Calculated properties

According to DFT-LDA, monoclinic HfO2 (P21/c) (+1% biaxial strain relative to the polar phase's (001) plane, lowest-energy orientation for this phase) (remark: not checked against measurements) has a shortest pseudocubic lattice parameter of 5.027 angstrom, a middle pseudocubic lattice parameter of 5.171 angstrom and a pseudocubic long-axis length of 5.234 angstrom. According to r²SCAN+rVV10, monoclinic (P21/c) ZrO2 with La on 12.5% of the cation sites and compensating vacancies on 3.12% of the O sites (clamped to the polar phase's (001) plane at 0% biaxial strain, in its own lowest orientation, one quasi-random Zr28La4O62 cell) (remark: not checked against measurements) has a shortest pseudocubic lattice parameter of 5.140 angstrom, a middle pseudocubic lattice parameter of 5.275 angstrom and a pseudocubic long-axis length of 5.374 angstrom. According to GGA-PBEsol, N-doped monoclinic ZrO2 (P21/c) with N on 3.12% of anion sites and charge-compensating vacancies on 1.56% of O sites (constrained to polar-phase (111) (ε_biaxial = +2%), own most stable orientation, Zr32O61N2 per cell) (remark: not checked against measurements) has a shortest pseudocubic lattice parameter of 4.968 angstrom, a middle pseudocubic lattice parameter of 5.131 angstrom and a pseudocubic long-axis length of 5.331 angstrom. According to DFT-LDA, monoclinic (P21/c) HfO2 with Al on 12.5% of the cation sites and compensating vacancies on 3.12% of the O sites, with the dopants filling adjacent cation planes in turn, normal to the polar phase's a axis (stress-free, Hf28Al4O62 cell) (remark: not checked against measurements) has a shortest pseudocubic lattice parameter of 5.042 angstrom, a middle pseudocubic lattice parameter of 5.077 angstrom and a pseudocubic long-axis length of 5.163 angstrom.